crystal  space group  method  result
Bi2ZrCu2  P-3m1  DFT-PBEsol  lowest optical phonon at the zone centre (negative if imaginary) 57.76 cm⁻¹
LaAsO3  R3m  DFT (LDA)  lowest optical phonon at the zone centre (negative if imaginary) 111.4 cm⁻¹; mean electronic relative permittivity 3.611; long-wavelength refractive index (mean over directions) 1.900; birefringence (extraordinary less ordinary index) -0.081